First-principles data

1. FePdSnPb3 (C2): GGA-PBE (remark: doubtful: it includes the strain energy of another functional's geometry) mixing energy relative to FePdPb₄ and FePdSn₄ in the I422 structure 13.60 meV atom⁻¹